Relaxed structures from a DFT study of these cases:
- an O vacancy with added N near the interface of SiO2 on Si(001) (model 2)
- an O vacancy near the interface of SiO2 on Si(001) (model 2)

They can include metastable forms and reference structures, such as a clean host or a free molecule. Learned potentials proposed many of the starting structures, and made any amorphous part.

A periodic cell (H6NO83Si167, net moment 1 μB), relaxed in r2SCAN:
257
Lattice="12.1738 0 0 0 12.1738 0 0.0833 -0.0539 29.9199" pbc="T T T"
H 12.115 8.185 0.056
Si 9.061 6.949 0.206
Si 7.028 10.748 0.542
Si 4.099 5.243 0.667
O 7.844 7.934 0.658
Si 0.93 0.414 0.821
O 8.596 5.577 0.929
H 3.519 1.231 1.117
Si 10.055 3.011 1.095
O 3.85 6.794 1.056
Si 11.156 7.757 1.089
O 2.038 11.423 1.136
Si 4.905 1.758 1.219
Si 0.018 4.096 1.22
Si 10.906 11.648 1.261
Si 7.309 8.84 1.938
O 2.978 9.098 1.88
Si 6.14 0.052 2.212
Si 8.727 4.593 2.233
Si 1.128 2.336 2.301
Si 4.731 3.757 2.371
Si 3.53 7.648 2.411
Si 2.505 10.563 2.448
Si 9.912 1.152 2.482
Si 12.046 6.069 2.46
Si 10.983 9.656 2.462
Si 6.732 4.274 3.535
Si 5.577 7.997 3.504
Si 7.92 0.663 3.634
Si 9.023 9.188 3.618
Si 4.344 11.494 3.611
Si 2.952 3.004 3.682
Si 1.786 6.675 3.703
Si 10.266 5.46 3.82
Si 0.628 10.221 3.821
Si 11.64 1.812 3.873
Si 6.119 6.125 4.899
Si 3.67 1.16 4.974
Si 7.301 2.479 4.989
Si 9.629 7.351 5.042
Si 4.927 9.712 5.013
Si 8.48 10.995 5.013
Si 2.382 4.837 5.051
Si 0.04 12.104 5.123
Si 10.966 3.655 5.154
Si 1.209 8.43 5.164
Si 5.48 1.829 6.347
Si 4.279 5.475 6.312
Si 1.884 0.56 6.412
Si 9.109 3.031 6.421
Si 7.848 6.707 6.405
Si 11.488 7.889 6.431
Si 3.089 9.093 6.398
Si 6.693 10.361 6.4
Si 10.325 11.539 6.396
Si 0.608 4.267 6.486
Si 6.09 0.014 7.736
Si 4.866 3.649 7.72
Si 3.667 7.273 7.741
Si 9.734 1.189 7.759
Si 1.237 2.39 7.77
Si 8.498 4.871 7.755
Si 12.131 6.088 7.812
Si 7.272 8.538 7.768
Si 10.921 9.731 7.778
Si 2.468 10.918 7.77
Si 7.921 0.574 9.109
Si 11.576 1.771 9.124
Si 3.048 3.019 9.124
Si 6.687 4.239 9.107
Si 1.819 6.716 9.115
Si 5.453 7.925 9.122
Si 9.099 9.129 9.134
Si 0.601 10.338 9.11
Si 4.278 11.577 9.108
Si 10.311 5.46 9.152
Si 2.425 4.87 10.445
Si 6.105 6.097 10.439
Si 3.633 1.175 10.509
Si 7.283 2.38 10.451
Si 10.935 3.598 10.461
Si 9.722 7.319 10.487
Si 1.206 8.541 10.493
Si 4.863 9.773 10.478
Si 8.526 10.952 10.517
Si 12.175 12.126 10.528
Si 5.476 1.768 11.84
Si 9.105 2.957 11.804
Si 0.59 4.251 11.789
Si 4.286 5.469 11.763
Si 7.898 6.732 11.833
Si 3.024 9.212 11.833
Si 6.679 10.376 11.849
Si 1.824 0.528 11.92
Si 11.536 7.944 11.856
Si 10.359 11.511 11.92
Si 3.72 7.353 13.032
Si 1.23 2.44 13.145
Si 4.902 3.641 13.118
Si 8.483 4.826 13.066
Si 12.111 6.077 13.13
Si 9.705 1.168 13.243
Si 7.336 8.596 13.208
Si 6.007 12.13 13.278
Si 10.966 9.702 13.362
Si 2.376 10.875 13.413
Si 1.887 6.717 14.265
Si 10.231 5.453 14.443
Si 11.586 1.865 14.496
Si 3.106 3.014 14.453
Si 6.718 4.245 14.483
Si 5.48 7.961 14.46
Si 7.844 0.539 14.612
Si 9.099 9.176 14.714
Si 4.225 11.498 14.764
Si 0.554 10.208 14.899
Si 2.635 4.982 15.592
Si 6.247 6.169 15.738
Si 11.002 3.738 15.85
Si 7.399 2.473 15.867
Si 9.234 7.088 15.853
Si 12.145 0.158 16.016
Si 3.648 1.302 15.963
Si 1.253 8.047 16.07
Si 4.853 9.564 16.086
Si 8.481 11.002 16.157
O 7.718 6.639 16.39
Si 0.622 4.981 16.806
N 0.248 6.763 16.866
Si 4.239 6.025 17.008
Si 10.102 0.297 17.233
Si 5.55 1.997 17.203
Si 9.373 2.636 17.201
Si 1.688 1.231 17.283
Si 3.281 8.203 17.307
Si 10.827 6.658 17.5
Si 6.722 9.97 17.51
O 5.214 3.293 18.121
O 6.051 0.873 18.259
H 2.041 0.364 18.434
Si 1.324 3.409 18.403
O 9.098 3.334 18.681
Si 4.237 4.44 18.698
O 10.384 9.972 18.844
O 3.076 8.518 18.912
O 2.782 3.799 19.037
O 10.707 7.344 18.96
Si 6.01 11.61 18.98
Si 10.623 11.529 19.286
O 6.297 7.089 19.526
Si 7.014 8.566 19.484
O 4.527 11.383 19.597
O 0.315 3.178 19.653
Si 10.14 8.641 19.727
O 12.151 11.721 19.828
O 8.562 8.452 20
O 4.869 4.936 20.1
O 7.066 11.609 20.215
Si 8.893 3.124 20.275
O 7.981 1.824 20.534
Si 2.978 8.334 20.52
H 6.271 9.308 20.525
O 9.66 11.913 20.543
Si 5.392 6.348 20.673
O 2.397 0.051 20.82
O 1.464 7.923 20.928
Si 8.195 0.285 20.984
O 10.302 2.828 20.999
O 8.206 4.412 20.981
O 4.096 7.266 21.031
O 11.049 8.837 21.04
Si 3.699 11.275 20.976
Si 0.814 0.007 21.145
Si 11.902 2.862 21.118
O 3.262 9.747 21.23
O 0.303 1.452 21.634
Si 0.068 8.002 21.753
O 11.677 6.497 21.859
O 6.314 5.966 21.955
O 0.119 3.965 22.211
O 4.616 11.71 22.228
Si 7.331 4.748 22.316
O 0.646 11.13 22.337
H 8.058 0.129 22.434
O 6.569 3.384 22.758
Si 11.999 5.359 22.946
O 0.239 8.725 23.197
O 8.251 5.19 23.578
Si 0.075 10.295 23.576
O 1.149 5.825 23.723
Si 4.62 -0.002 23.772
O 4.959 1.567 23.776
O 10.711 10.756 23.793
O 10.814 5.305 24.024
Si 6.111 2.628 24.114
O 3.16 11.903 24.413
Si 9.429 4.776 24.617
O 5.725 11.396 24.642
O 9.565 3.164 24.736
O 7.338 1.841 24.835
O 8.215 10.626 24.78
O 0.951 10.582 24.914
O 3.238 5.209 25.002
O 5.608 6.345 24.962
O 6.322 8.873 24.954
Si 9.732 11.092 25.035
O 5.5 3.738 25.104
O 9.669 0.532 25.25
Si 1.656 5.41 25.185
Si 8.84 1.911 25.45
Si 6.737 10.381 25.358
Si 4.74 5.09 25.505
Si 2.398 11.007 25.512
O 0.966 3.984 25.591
Si 6.043 7.596 25.885
O 3.293 9.713 25.895
O 9.193 5.45 26.073
O 1.298 6.617 26.21
O 10.318 10.177 26.229
O 2.919 2.5 26.529
O 7.374 7.245 26.732
O 0.459 1.56 26.811
Si 1.376 2.922 26.753
O 4.847 7.908 26.928
O 2.191 11.793 26.909
O 8.766 2.237 27.028
O 6.682 10.525 26.99
O 4.719 5.159 27.122
H 3.614 2.62 27.185
Si 8.272 6.019 27.276
Si 3.727 8.999 27.293
O 12.026 8.501 27.498
Si 1.099 7.43 27.599
Si 11.143 9.877 27.573
Si 0.915 0.243 27.675
O 7.298 4.809 27.764
O 12.031 11.208 27.847
O 2.429 8.297 27.949
O 5.428 2.912 28.082
O 1.134 3.702 28.133
Si 5.763 4.506 28.154
O 5.511 0.291 28.263
O 4.421 10.054 28.322
Si 5.838 10.863 28.361
O 9.284 0.154 28.495
Si 8.874 1.722 28.54
O 9.151 6.584 28.52
O 0.918 6.28 28.744
O 10.018 9.791 28.764
Si 5.862 1.671 29.044
O 1.264 0.763 29.173
O 7.455 1.818 29.304
Si 1.306 4.784 29.298
O 9.875 2.65 29.403
O 5.485 5.122 29.614
Si 9.395 11.095 29.583
O 2.877 4.709 29.751

A periodic cell (H6NO83Si167, charge -1), relaxed in r2SCAN:
257
Lattice="12.1738 0 0 0 12.1738 0 0.0833 -0.0539 29.9199" pbc="T T T"
H 12.1 8.193 0.056
Si 9.054 6.964 0.21
Si 7.02 10.759 0.536
Si 4.081 5.249 0.664
O 7.832 7.945 0.656
Si 0.917 0.423 0.816
O 8.584 5.587 0.921
O 3.81 6.797 1.05
H 3.505 1.243 1.101
Si 10.039 3.023 1.091
Si 11.144 7.771 1.094
O 2.022 11.432 1.137
Si 4.891 1.768 1.215
Si 12.176 4.111 1.225
Si 10.893 11.659 1.259
Si 7.292 8.853 1.935
O 2.953 9.107 1.877
Si 6.124 0.061 2.208
Si 8.709 4.606 2.23
Si 1.108 2.347 2.299
Si 4.712 3.766 2.368
Si 3.505 7.656 2.407
Si 9.892 1.163 2.475
Si 12.027 6.082 2.466
Si 10.966 9.67 2.465
Si 2.486 10.573 2.45
Si 6.712 4.288 3.533
Si 5.556 8.008 3.494
Si 7.9 0.677 3.632
Si 9.002 9.204 3.618
Si 4.325 11.506 3.608
Si 2.93 3.017 3.679
Si 1.765 6.69 3.706
Si 10.242 5.476 3.82
Si 0.608 10.238 3.825
Si 11.615 1.828 3.871
Si 6.097 6.14 4.895
Si 3.647 1.173 4.971
Si 7.278 2.493 4.989
Si 2.36 4.85 5.049
Si 9.604 7.366 5.044
Si 4.904 9.722 5.007
Si 8.457 11.01 5.014
Si 12.186 12.122 5.123
Si 10.939 3.671 5.156
Si 1.185 8.445 5.166
Si 5.454 1.843 6.346
Si 4.256 5.493 6.307
Si 1.857 0.58 6.409
Si 9.079 3.051 6.426
Si 7.822 6.722 6.406
Si 11.464 7.907 6.433
Si 3.066 9.109 6.396
Si 6.667 10.371 6.397
Si 10.299 11.56 6.401
Si 0.583 4.286 6.484
Si 6.057 0.022 7.731
Si 4.841 3.67 7.715
Si 3.64 7.288 7.739
Si 9.706 1.212 7.765
Si 1.214 2.413 7.768
Si 8.464 4.89 7.766
Si 12.105 6.106 7.814
Si 7.244 8.552 7.771
Si 10.895 9.749 7.779
Si 2.435 10.936 7.762
Si 7.884 0.592 9.103
Si 11.554 1.798 9.126
Si 3.024 3.054 9.119
Si 6.646 4.261 9.119
Si 1.792 6.738 9.117
Si 5.421 7.939 9.123
Si 9.072 9.145 9.133
Si 0.575 10.357 9.111
Si 4.239 11.593 9.102
Si 10.283 5.481 9.155
Si 3.616 1.211 10.493
Si 7.242 2.392 10.451
Si 10.914 3.624 10.469
Si 2.394 4.897 10.454
Si 6.052 6.116 10.461
Si 9.689 7.337 10.492
Si 1.171 8.559 10.498
Si 4.812 9.785 10.469
Si 8.5 10.975 10.507
Si 12.16 12.153 10.524
Si 9.073 2.962 11.787
Si 0.562 4.294 11.808
Si 4.226 5.509 11.806
Si 7.86 6.743 11.831
Si 2.986 9.221 11.847
Si 6.634 10.4 11.811
Si 1.819 0.579 11.901
Si 5.436 1.798 11.856
Si 11.503 7.961 11.862
Si 10.342 11.53 11.906
Si 8.446 4.817 13.047
Si 1.214 2.476 13.144
Si 4.847 3.667 13.148
Si 3.601 7.367 13.112
Si 9.695 1.185 13.232
Si 12.053 6.103 13.166
Si 7.276 8.629 13.162
Si 6 12.145 13.266
Si 10.936 9.729 13.352
Si 2.391 10.944 13.381
Si 10.163 5.448 14.445
Si 1.751 6.785 14.407
Si 5.436 7.986 14.446
Si 11.574 1.896 14.491
Si 3.046 3.073 14.504
Si 6.687 4.253 14.479
Si 7.844 0.542 14.597
Si 9.037 9.172 14.649
Si 0.572 10.331 14.825
Si 4.25 11.505 14.775
Si 2.47 5.008 15.701
Si 6.207 6.191 15.709
Si 7.39 2.47 15.846
Si 10.966 3.728 15.845
Si 9.199 7.114 15.809
Si 12.152 0.196 15.993
Si 3.655 1.316 15.956
Si 1.229 8.355 16.095
Si 4.921 9.569 16.134
Si 8.495 10.998 16.122
O 7.666 6.677 16.34
Si 0.538 4.79 17.046
Si 4.184 6.04 16.991
N 10.254 7.271 17.042
Si 10.113 0.269 17.21
Si 5.566 1.986 17.196
Si 9.361 2.602 17.18
Si 1.754 1.073 17.322
Si 3.284 8.256 17.314
Si 11.834 7.045 17.39
Si 6.839 9.934 17.547
O 5.301 3.308 18.106
O 6.046 0.826 18.227
H 2.114 0.022 18.306
Si 1.428 3.191 18.483
O 9.13 3.295 18.673
Si 4.296 4.444 18.672
O 10.61 9.926 18.752
O 3.053 8.526 18.933
O 2.882 3.721 19.027
O 11.842 7.507 18.98
Si 6.021 11.576 18.986
Si 10.663 11.471 19.248
Si 7.505 8.396 19.383
O 6.49 7.103 19.502
Si 10.614 8.469 19.472
O 9.069 7.949 19.554
O 4.517 11.366 19.572
O 0.521 2.976 19.81
O 12.146 11.808 19.848
O 4.952 4.992 20.047
Si 8.96 3.068 20.265
O 6.98 11.629 20.293
O 8.051 1.769 20.53
Si 3.057 8.335 20.543
O 9.615 11.756 20.465
Si 5.533 6.387 20.614
H 7.191 9.208 20.578
O 2.395 0.059 20.834
Si 8.215 0.222 20.975
O 10.377 2.755 20.962
O 8.292 4.349 21.002
O 4.27 7.34 20.982
O 11.173 8.799 20.979
Si 3.71 11.291 20.965
O 1.621 7.849 21.099
Si 0.818 -0.026 21.188
Si 11.96 2.763 21.215
O 3.311 9.761 21.248
O 0.286 1.357 21.83
O 11.728 6.445 21.845
Si 0.138 7.953 21.753
O 6.416 5.965 21.916
O 4.622 11.762 22.212
O 0.109 3.901 22.295
Si 7.388 4.724 22.3
O 0.682 11.003 22.298
H 8.149 0.087 22.432
O 6.577 3.385 22.743
Si 12.021 5.335 22.96
O 0.2 8.654 23.233
O 8.279 5.156 23.591
Si 0.079 10.233 23.563
O 1.179 5.801 23.73
Si 4.625 0.015 23.762
O 4.967 1.584 23.808
O 10.731 10.756 23.784
Si 6.136 2.636 24.106
O 10.84 5.328 24.052
O 3.167 11.906 24.407
Si 9.462 4.772 24.63
O 5.733 11.401 24.623
O 7.375 1.847 24.809
O 9.618 3.161 24.757
O 8.228 10.64 24.777
O 5.615 6.362 24.95
O 0.962 10.554 24.894
O 3.262 5.183 25.012
O 6.34 8.884 24.953
Si 9.751 11.091 25.022
O 5.549 3.751 25.11
Si 1.68 5.396 25.191
O 9.695 0.529 25.255
Si 6.747 10.396 25.347
Si 8.867 1.909 25.445
Si 4.771 5.096 25.499
Si 2.401 10.997 25.493
O 0.993 3.973 25.604
Si 6.056 7.606 25.88
O 3.309 9.712 25.881
O 9.206 5.442 26.088
O 1.324 6.605 26.217
O 10.326 10.167 26.218
O 2.915 2.462 26.616
O 7.384 7.242 26.725
O 0.458 1.554 26.809
Si 1.373 2.916 26.778
O 4.864 7.919 26.927
O 2.182 11.775 26.894
O 8.759 2.233 27.024
O 6.683 10.546 26.98
O 4.748 5.177 27.117
H 3.624 2.699 27.223
Si 8.285 6.024 27.282
Si 3.737 9.006 27.283
O 12.034 8.498 27.494
Si 1.11 7.431 27.595
Si 11.144 9.872 27.567
Si 0.917 0.235 27.668
O 7.314 4.82 27.791
O 12.028 11.205 27.846
O 2.439 8.303 27.941
O 5.432 2.933 28.089
O 1.087 3.706 28.144
Si 5.774 4.524 28.165
O 5.505 0.306 28.255
O 4.423 10.066 28.312
Si 5.838 10.879 28.351
O 9.282 0.158 28.491
Si 8.869 1.725 28.537
O 9.159 6.605 28.522
O 0.923 6.292 28.75
O 10.015 9.794 28.755
Si 5.857 1.682 29.043
O 1.263 0.758 29.167
O 7.451 1.821 29.304
Si 1.293 4.79 29.303
O 9.867 2.66 29.398
O 5.476 5.144 29.619
Si 9.392 11.097 29.577
O 2.871 4.7 29.733

A periodic cell (H6NO83Si167, net moment 1 μB), relaxed in r2SCAN:
257
Lattice="12.1738 0 0 0 12.1738 0 0.0833 -0.0539 29.9199" pbc="T T T"
H 12.128 8.21 0.068
Si 9.072 6.971 0.211
Si 7.021 10.765 0.555
Si 4.11 5.276 0.683
O 7.856 7.953 0.676
Si 0.939 0.423 0.812
O 8.611 5.594 0.928
H 3.522 1.257 1.141
Si 10.056 3.03 1.092
O 3.877 6.827 1.079
Si 11.167 7.779 1.099
Si 4.909 1.782 1.236
Si 0.019 4.117 1.23
O 2.049 11.443 1.156
Si 10.911 11.662 1.262
O 2.99 9.126 1.904
Si 7.318 8.862 1.953
Si 6.145 0.076 2.227
Si 8.735 4.617 2.238
Si 1.135 2.354 2.299
Si 4.738 3.784 2.384
Si 3.545 7.677 2.435
Si 9.92 1.171 2.481
Si 12.057 6.092 2.473
Si 10.996 9.678 2.476
Si 2.514 10.59 2.472
Si 6.74 4.306 3.545
Si 5.591 8.033 3.529
Si 7.931 0.69 3.642
Si 9.033 9.217 3.632
Si 4.351 11.527 3.634
Si 2.955 3.033 3.691
Si 1.797 6.702 3.719
Si 10.273 5.488 3.828
Si 0.636 10.249 3.843
Si 11.644 1.839 3.875
Si 6.132 6.157 4.916
Si 3.677 1.197 4.993
Si 7.315 2.51 4.997
Si 4.943 9.751 5.04
Si 8.492 11.026 5.028
Si 2.394 4.866 5.068
Si 9.64 7.379 5.056
Si 0.042 12.137 5.136
Si 10.974 3.684 5.162
Si 1.224 8.457 5.185
Si 4.294 5.51 6.329
Si 1.883 0.6 6.427
Si 5.496 1.866 6.359
Si 9.116 3.069 6.436
Si 7.86 6.738 6.422
Si 11.499 7.919 6.448
Si 3.105 9.125 6.422
Si 6.712 10.404 6.428
Si 10.331 11.576 6.416
Si 0.614 4.302 6.499
Si 4.898 3.69 7.733
Si 6.112 0.064 7.764
Si 9.741 1.233 7.778
Si 1.242 2.432 7.79
Si 8.509 4.908 7.781
Si 12.141 6.121 7.834
Si 3.686 7.305 7.769
Si 7.284 8.57 7.785
Si 10.93 9.764 7.792
Si 2.472 10.958 7.779
Si 11.574 1.821 9.148
Si 3.076 3.063 9.114
Si 6.703 4.287 9.149
Si 1.831 6.75 9.137
Si 9.106 9.163 9.149
Si 0.608 10.371 9.123
Si 4.286 11.618 9.109
Si 7.935 0.652 9.154
Si 10.321 5.499 9.18
Si 5.476 7.952 9.156
Si 2.468 4.901 10.449
Si 12.186 -0.006 10.53
Si 3.673 1.235 10.5
Si 7.33 2.466 10.531
Si 10.94 3.644 10.503
Si 6.134 6.137 10.504
Si 9.722 7.356 10.512
Si 1.2 8.574 10.517
Si 4.846 9.809 10.477
Si 8.522 10.994 10.513
Si 0.641 4.262 11.775
Si 4.292 5.52 11.813
Si 6.65 10.45 11.826
Si 1.865 0.581 11.883
Si 5.489 1.844 11.872
Si 9.135 3.094 11.932
Si 7.925 6.801 11.908
Si 11.531 7.962 11.885
Si 3.022 9.235 11.851
Si 10.356 11.545 11.905
Si 1.287 2.463 13.14
Si 12.19 6.076 13.11
Si 3.678 7.385 13.097
Si 9.727 1.199 13.242
Si 4.935 3.709 13.18
Si 7.282 8.69 13.193
Si 6.013 0.017 13.278
Si 8.576 5.021 13.309
Si 10.944 9.743 13.362
Si 2.405 10.954 13.372
Si 1.847 6.762 14.369
Si 11.668 1.756 14.459
Si 3.119 3.069 14.499
Si 5.454 8.014 14.481
Si 7.852 0.61 14.604
Si 6.734 4.334 14.586
Si 10.523 5.351 14.598
Si 9.007 9.342 14.68
Si 0.583 10.307 14.813
Si 4.242 11.54 14.764
Si 8.86 7.21 15.571
Si 2.521 4.985 15.683
Si 6.14 6.238 15.824
Si 7.41 2.504 15.896
Si 11.111 3.505 15.856
N 10.377 6.514 15.945
Si 12.175 0.119 16.03
Si 3.668 1.327 15.976
Si 1.186 8.308 16.024
Si 4.83 9.606 16.114
Si 8.427 11.094 16.17
O 7.583 6.791 16.541
Si 0.614 4.66 17.017
Si 11.737 6.824 16.99
Si 4.121 6.061 17.058
Si 10.108 0.284 17.221
Si 5.566 2.019 17.225
Si 9.392 2.605 17.205
Si 1.772 1.026 17.348
Si 3.207 8.265 17.319
Si 6.707 10.019 17.534
O 5.316 3.392 18.061
H 2.177 -0.023 18.316
O 5.968 0.909 18.337
O 11.198 7.356 18.429
Si 1.448 3.119 18.543
O 9.209 3.343 18.681
Si 4.271 4.439 18.712
O 10.531 9.918 18.688
O 3.018 8.568 18.931
Si 5.962 11.628 19.031
O 2.906 3.636 19.073
Si 10.631 11.455 19.231
O 8.848 7.998 19.346
Si 7.278 8.449 19.32
Si 10.401 8.436 19.316
O 6.318 7.125 19.467
O 4.475 11.342 19.617
O 12.131 11.74 19.808
O 0.511 2.95 19.85
O 4.907 4.963 20.1
Si 8.969 3.103 20.268
O 6.962 11.647 20.308
O 8.098 1.766 20.466
Si 2.991 8.329 20.536
O 9.598 11.712 20.464
Si 5.453 6.382 20.639
H 7.029 9.211 20.563
O 11.1 8.551 20.761
O 2.349 0.04 20.865
Si 8.216 0.233 20.967
O 10.367 2.844 21.023
O 8.232 4.358 20.978
O 4.169 7.31 21.004
O 1.523 7.816 20.978
Si 3.66 11.265 21.006
Si 0.766 12.092 21.173
Si 11.948 2.734 21.261
O 3.229 9.737 21.277
Si 12.23 7.836 21.666
O 0.188 1.279 21.815
O 11.736 6.303 21.784
O 6.389 5.988 21.909
O 0.605 10.916 22.239
O 4.595 11.723 22.234
Si 7.35 4.73 22.297
H 8.159 0.138 22.427
O 0.176 3.813 22.376
O 6.543 3.389 22.74
Si 12.029 5.267 22.977
O 12.213 8.587 23.111
Si 12.19 10.158 23.519
O 8.258 5.159 23.573
O 1.155 5.813 23.745
Si 4.592 0.001 23.781
O 4.938 1.572 23.798
O 10.693 10.725 23.781
O 10.818 5.298 24.028
Si 6.103 2.63 24.105
O 3.122 11.876 24.39
Si 9.434 4.768 24.623
O 5.697 11.403 24.655
O 7.344 1.843 24.808
O 9.579 3.157 24.752
O 0.958 10.425 24.819
O 8.196 10.639 24.776
O 3.247 5.205 25.021
O 5.611 6.358 24.966
O 6.311 8.885 24.969
Si 9.72 11.082 25.026
O 5.513 3.745 25.105
O 9.671 0.523 25.24
Si 1.667 5.415 25.21
Si 8.838 1.901 25.445
Si 6.721 10.395 25.366
Si 4.755 5.097 25.51
Si 2.36 10.942 25.46
O 0.98 3.994 25.63
Si 6.042 7.606 25.898
O 3.296 9.689 25.88
O 9.191 5.455 26.073
O 1.309 6.636 26.217
O 10.301 10.163 26.222
O 2.91 2.44 26.574
O 7.378 7.252 26.736
O 0.443 1.572 26.827
Si 1.38 2.918 26.783
O 2.104 11.738 26.84
O 4.851 7.912 26.949
O 8.745 2.222 27.025
O 6.679 10.546 26.997
O 4.735 5.168 27.127
H 3.627 2.666 27.177
Si 8.28 6.03 27.282
Si 3.725 9.005 27.294
O 12.018 8.512 27.505
Si 1.095 7.446 27.607
Si 11.116 9.878 27.576
Si 0.889 0.233 27.661
O 7.31 4.821 27.78
O 11.979 11.224 27.851
O 2.424 8.314 27.959
O 5.43 2.931 28.097
O 1.159 3.701 28.165
Si 5.773 4.522 28.169
O 5.505 0.309 28.276
O 4.41 10.076 28.312
Si 5.83 10.881 28.367
O 9.278 0.163 28.507
Si 8.867 1.73 28.544
O 9.158 6.606 28.523
O 0.91 6.29 28.745
O 9.992 9.794 28.767
Si 5.859 1.688 29.058
O 1.287 0.731 29.156
O 7.453 1.833 29.316
Si 1.311 4.803 29.314
O 9.871 2.667 29.399
O 5.492 5.149 29.623
Si 9.388 11.103 29.594
O 2.881 4.754 29.77
